Ru_i in amorphous Si₃N₄, q = 0, average of the lowest-energy sites of the cells by r2SCAN (remark: this method missed its lab check; a learned potential made the glass; the guest binds to a flaw of the glass in some cells) -> minimum interatomic distance to Ru 2.09 angstrom